DFT results

Task: estimate the DFT (r2SCAN) result for CaAgTlIn in Pmma.
Answer: D_calc 7.79 g/cm3, decomposition energy ΔE_d (compound minus competing phases) 12 meV per atom, atomization energy per atom 2.71 eV atom⁻¹ and electronic density of states at the Fermi level N(E_F) 0.32 per eV per atom

Task: estimate the HSE06 (on a learned potential's structures, which DFT didn't relax again where its forces were small, with any size correction from that potential's own relaxations, and in HSE06's lattice) result for Ba3Hf2TaNbO12 in Cmmm.
Answer: HSE06-calculated migration energy E_m of Cu_i along the easiest route 0.56 eV

Q: What does DFT (r2SCAN) give for NaLa3CdO6 in R-3c?
A: The bulk modulus K is 103 GPa.

Q: What does hybrid DFT (HSE06) give for NaReN2 in P-6m2?
A: The calculated E_g^dir is 2.64 eV and the bandgap calculated with spin–orbit coupling (SOC) is 0.66 eV.

Task: estimate the DFT (r2SCAN) result for NiPt2Si3 in Pnma.
Answer: enthalpy of formation -0.61 eV atom⁻¹

Q: What does DFT (r2SCAN) give for the (12-32) surface plane of Sc8Ti13C19 in P-3?
A: The work function is 4.27 eV.

Task: estimate the DFT (r2SCAN) result for CsC7Bi3 in Pc.
Answer: calculated electronic band gap 0.00 eV

Q: What does DFT (r2SCAN) give for Ca15MgIn31AlO64 in R3m?
A: The average volume per atom is 14.1 Å³ per atom.

Q: What does DFT (r2SCAN) give for the (10-11) surface plane of Ti3Cr2Ge3 in P63/mcm?
A: The work function is 3.93 eV.

Task: estimate the DFT (r2SCAN) result for the (0001) surface of Mo4N5 in P63mc.
Answer: γ_surf 1.21 J/m2

Q: What does DFT (r2SCAN) give for SrB6C15N3 in P-6?
A: The enthalpy of formation is -0.34 eV atom⁻¹.

Q: What does r²SCAN+rVV10 give for Cs4Sc14S21 in C2/m?
A: The enthalpy of formation is -2.14 eV atom⁻¹.

Q: What does DFT (r2SCAN) give for RuBe2H6 in C2/m?
A: The enthalpy of formation is -0.11 eV atom⁻¹.

Task: estimate the r²SCAN+U result for Sn8W8O33 in P1.
Answer: average volume per atom 13.6 Å³ per atom

Q: What does hybrid DFT (HSE06) give for MnTiO4 in P21/c?
A: The net spin moment is 0.00 μ_B/atom.

Q: What does hybrid DFT (HSE06) give for Sr2MgO2Te in P4/mmm?
A: The calculated electronic band gap is 2.31 eV.

Q: What does band alignment in G0W0 (on r²SCAN's bands) give for the (001) surface plane of CsLiTe in P4/nmm?
A: The G0W0 ionization potential is 3.72 eV and the G0W0 electron affinity of the most stable surface is -0.19 eV.

Task: estimate the r²SCAN+rVV10 result for Ba2HfS4 in I4/mmm.
Answer: calculated electronic band gap 1.14 eV

Q: What does DFT (r2SCAN) give for the (103) surface of TaW2Mo2 in P4/nmm?
A: The γ_surf is 3.63 J/m2.

Q: What does DFT (r2SCAN) give for EuCo5P3 in Cmcm (remark: the magnetic order is undecided)?
A: The maximum local magnetic moment is 6.69 μB, the magnetization is 0.42 T, the absolute DOS spin polarization at E_F is 16 % and the ferromagnetic stabilization energy relative to the lowest competing magnetic order is -17 meV per magnetic atom.

Q: What does r²SCAN+rVV10 give for Na4CuSc2In3ZrS12 in P2/m?
A: The average volume per atom is 20.4 Å³ per atom.

Q: What does r²SCAN+rVV10 give for In2Se3 in R-3c?
A: The net spin moment is 0.00 μ_B/atom.

Task: estimate the r²SCAN+rVV10 result for a neutral Ge monovacancy (VGe) in Zn2GeTe4 in I-42m.
Answer: ΔM_tot per vacancy 0.00 μB

Q: What does DFT (r2SCAN) give for La2Y5Hf6N15 in Cm?
A: The shear modulus G is 109 GPa and the E is 275 GPa.

Q: What does r²SCAN+rVV10 give for Cs3Sr2F7 in I4/mmm?
A: The bulk modulus K is 40 GPa.

Q: What does DFT (r2SCAN) give for Sm2CdPdO6 in P21/c?
A: The D_calc is 7.95 g/cm3 and the decomposition energy ΔE_d (compound minus competing phases) is 9 meV per atom.

In the lab, WO3 (P21/c) shows a smallest direct gap of 3.5 eV (direct optical gap, photoelectrochemical).
Task: estimate the r²SCAN+U result for WO3 in Pna21.
Answer: calculated E_g^dir 2.31 eV

Q: What does r²SCAN+rVV10 give for IrSbTe in Pmn21?
A: The shear modulus G is 78 GPa and the E is 196 GPa.

Task: estimate the r²SCAN+rVV10 result for LiNiCuZnSb2 in P4/nmm.
Answer: average volume per atom 16.8 Å³ per atom

Q: What does hybrid DFT (HSE06) give for LiGaAl2O2N2 in P-4m2?
A: The enthalpy of formation is -1.89 eV atom⁻¹.

Q: What does DFT (r2SCAN) give for Zr4Mn3Fe3Ni2 in R-3m (remark: the magnetic order is undecided)?
A: The maximum local magnetic moment is 3.14 μB, the magnetization is 0.86 T, the absolute DOS spin polarization at E_F is 20 % and the ferromagnetic stabilization energy relative to the lowest competing magnetic order is 0.0 meV per magnetic atom.

Q: What does a fit to the RPA's screening (on r²SCAN's bands) give for Tl2CuAsO4 in P21?
A: The inverse screening length is 1.25 Å⁻¹.